DFT results

Q: What does optB88-vdW//rev-vdW-DF2 give for CH3C(CH)CH3(ads) → CH3C(C)CH3(ads) + H(ads) on the Ru(0001) surface (remark: the same calculation in rev-vdW-DF2 missed its lab check)?
A: The energy barrier for the surface reaction from the adsorbed initial state is 0.12 eV.